formula & case & method & remark & result \\
\hline
MoS2 (2H, freestanding monolayer, 4% biaxial tension) with P in place of one S atom & - & rev-vdW-DF2 & a lower bound, as the guest's own compounds aren't counted; not checked against measurements & formation energy when neutral (Mo-rich, with P from black P) 0.41 eV; formation energy when neutral (S-rich, with P from black P) 1.68 eV \\
bare (100)-oriented copper surface & intact adsorbed acetylacetone (enol), coverage 0.99 per nm² & r2SCAN on r2SCAN+rVV10 geometries & - & work function with the adsorbate 3.95 eV \\